First-principles data

PtAl (P4/mmm), (110) surface plane, t_film = 4.5 Å / GGA-PBEsol / near-Fermi-level density of states (DOS, window half-width ≈ 0.2 eV): 0.388 states/eV per atom
CoFe (Pm-3m), (110) surface, 11.9 Å film / DFT-LDA / near-Fermi-level density of states (DOS, window half-width ≈ 0.2 eV): 0.728 states/eV per atom / degree of spin polarisation around EF: -54.24 % / largest local spin magnetic moment μ_spin: 2.817 μ_B
TaMoSe₄ (Pmmn), ultrathin sheet, 3L / PBE+D3(BJ) / near-Fermi-level density of states (DOS, window half-width ≈ 0.2 eV): 0.577 states/eV per atom
NbMo (Cmmm), (100) surface plane, t_film = 8.1 Å / WC / near-Fermi-level density of states (DOS, window half-width ≈ 0.2 eV): 1.137 states/eV per atom
lanthanum diiodide (LaI₂) (I4/mmm), ultrathin sheet, 2L / r²SCAN+rVV10 / near-Fermi-level density of states (DOS, window half-width ≈ 0.2 eV): 0.359 states/eV per atom
TiRe (Cmmm) / GGA-PBE / near-Fermi-level density of states (DOS, window half-width ≈ 0.2 eV): 0.997 states/eV per atom / average Fermi velocity: 4.462 10⁵ m/s
rock salt indium mononitride, (110) surface plane, t_film = 8.3 Å / DFT-LDA / near-Fermi-level density of states (DOS, window half-width ≈ 0.2 eV): 0.279 states/eV per atom
TiGeSi (F222), (110) surface, 6.4 Å film / DFT-LDA / near-Fermi-level density of states (DOS, window half-width ≈ 0.2 eV): 0.484 states/eV per atom
NbW (Cmme), (010) surface plane, t_film = 9.1 Å / WC / near-Fermi-level density of states (DOS, window half-width ≈ 0.2 eV): 0.937 states/eV per atom
TaAg₃ (Pm3̄m) / GGA-PBEsol / near-Fermi-level density of states (DOS, window half-width ≈ 0.2 eV): 1.871 states/eV per atom
CoPtNi, (001) surface slab, t_film ≈ 13 Å, surface ∥ parent {0001}_hex, Pd replacing the outermost Pt / GGA-PBE / near-Fermi-level density of states (DOS, window half-width ≈ 0.2 eV): 1.284 states/eV per atom / degree of spin polarisation around EF: -72.89 % / largest local spin magnetic moment μ_spin: 1.899 μ_B
HfTiSi₄ (P2/c), (001) surface plane, t_film = 12.1 Å / GGA-PBEsol / near-Fermi-level density of states (DOS, window half-width ≈ 0.2 eV): 0.483 states/eV per atom
D022 vanadium trialuminide (I4/mmm), (100) surface plane, t_film = 5.7 Å / GGA-PBEsol / near-Fermi-level density of states (DOS, window half-width ≈ 0.2 eV): 0.703 states/eV per atom / degree of spin polarisation around EF: -15.53 % / largest local spin magnetic moment μ_spin: 0.680 μ_B
PdAu (R-3m), (11-20) surface, 9.8 Å film / rSCAN (remark: doubtful) / near-Fermi-level density of states (DOS, window half-width ≈ 0.2 eV): 0.688 states/eV per atom
MnFeCo₂ (P4mm) / GGA-PBEsol (remark: doubtful) / near-Fermi-level density of states (DOS, window half-width ≈ 0.2 eV): 1.499 states/eV per atom / average Fermi velocity: 2.599 10⁵ m/s / degree of spin polarisation around EF: -16.48 % / Voigt–Reuss–Hill shear modulus: 130.0 GPa / isotropic Young's modulus in the Voigt–Reuss–Hill (VRH) scheme: 311.1 GPa / elastic tensor component C11: 405.9 GPa
Ta₃Ga₂ (P4/mbm), (100) surface plane, t_film = 3.4 Å / GGA-PBE / near-Fermi-level density of states (DOS, window half-width ≈ 0.2 eV): 0.959 states/eV per atom
α-dititanium trioxide, (0001) surface plane, t_film = 9.3 Å / DFT-LDA / near-Fermi-level density of states (DOS, window half-width ≈ 0.2 eV): 1.048 states/eV per atom
L12 Fe₃Pd / revPBE / near-Fermi-level density of states (DOS, window half-width ≈ 0.2 eV): 1.132 states/eV per atom / average Fermi velocity: 2.788 10⁵ m/s / degree of spin polarisation around EF: -75.10 % / largest local spin magnetic moment μ_spin: 2.806 μ_B
Ni₃Zn₂Al (P4/mmm), (101) surface plane, t_film = 10.7 Å / GGA-PBE / near-Fermi-level density of states (DOS, window half-width ≈ 0.2 eV): 0.499 states/eV per atom
Au₄Ag (R3̄m), (101̄1) surface plane, t_film = 7.6 Å / PBE+D4 / near-Fermi-level density of states (DOS, window half-width ≈ 0.2 eV): 0.302 states/eV per atom
diiron trioxide (Fe₂O₃) (R3̄c), (0001) surface plane, t_film = 4.4 Å / r²SCAN+rVV10 / near-Fermi-level density of states (DOS, window half-width ≈ 0.2 eV): 0.480 states/eV per atom / degree of spin polarisation around EF: -98.12 % / largest local spin magnetic moment μ_spin: 3.236 μ_B
NbSTe (R3m), ultrathin sheet, 2L / rev-vdW-DF2 / near-Fermi-level density of states (DOS, window half-width ≈ 0.2 eV): 1.112 states/eV per atom
Sn₄As₃ (R3̄m), (101̄1) surface plane, t_film = 7.0 Å / PBE+D3(BJ) (remark: doubtful) / near-Fermi-level density of states (DOS, window half-width ≈ 0.2 eV): 0.317 states/eV per atom
indium metal (In) (I4̄3d), (001) surface plane, t_film = 3.9 Å / r2SCAN meta-GGA / near-Fermi-level density of states (DOS, window half-width ≈ 0.2 eV): 0.934 states/eV per atom